Task: estimate the PBEsol on HSE06 geometries result for an N vacancy (charge 0; spin moment 1 μB; 5.8 Å into the amorphous Si3N4 from the interface; nearest its centre are Si at 1.7 Å, Si at 1.8 Å and N at 2.5 Å) in a stack of SiO2 on Si3N4 (remark: atoms' shifts narrowly missed their lab check; one small model of the interface; atoms move off their sites).
Answer: defect-induced N 1s core-level binding energy shift (initial-state approximation, single atom at 3.3 Å from the defect centre, higher-valued of 2 groups there) -0.02 eV, defect-induced Si 2p XPS binding energy shift in the initial-state approximation for the one atom of the lower-valued of 2 types located 3.4 Å from the center of the defect -0.87 eV, defect-induced Si 2p core-level binding energy shift (initial-state approximation, single atom at 3.4 Å from the defect centre, higher-valued of 2 groups there) 0.01 eV and change in initial-state N 1s binding energy caused by the defect at one atom 3.5 Å from its centre -0.22 eV

Task: estimate the PBEsol on r2SCAN geometries result for O on N's site (in the electrode's outer plane; nearest its centre are O at 0.0 Å, Ti at 2.1 Å and Ti at 2.2 Å) in a stack of TiN(001)/m-HfO2(010)/TiN(001) stack with 3.7 extra O atoms per nm² (remark: atoms' shifts narrowly missed their lab check; one small model of the interface).
Answer: change in initial-state N 1s binding energy caused by the defect at one atom 3.1 Å from its centre 0.02 eV and change in initial-state O 1s binding energy caused by the defect at one atom 3.1 Å from its centre 0.07 eV